First-principles data

Within r2SCAN+rVV10, SnCaS$_2$ (No. 123) ((001) plane strained biaxially by -3%) is found to have a calculated band gap of 0.00 eV.

Within PBEsol, AlB$_3$N$_4$ (No. 115) is found to have a calculated band gap of 3.13 eV.

Within optB88-vdW, AlWMo (No. 63) is found to have a calculated band gap of 0.00 eV.

YHBr$_2$ (No. 194) was studied in evGW0@PBEsol, where its calculated band gap equals 5.52 eV.